B4 N3 P1 [Cm]
functional: LDA
empirically estimated Vickers hardness: 40.27 GPa
aggregate compressional wave velocity V_P: 13.87 km s⁻¹
v_t (polycrystal): 8.866 km s⁻¹
Debye temperature from elastic constants: 1508 K

Al6 P1 Sb5 [Cm]
functional: PBE
empirically estimated Vickers hardness: 4.681 GPa
aggregate compressional wave velocity V_P: 4.931 km s⁻¹
v_t (polycrystal): 2.819 km s⁻¹
Debye temperature from elastic constants: 305.5 K